hybrid DFT (HSE06) gives In2CaP2 [P63/mmc] a theoretical band gap of 1.12 eV.

r2SCAN+rVV10 predicts that CuBr [Fm-3m] has a static dielectric constant of 38.3. Experimentally, CuBr (zincblende, F-43m) has a static permittivity of 8 (298 K).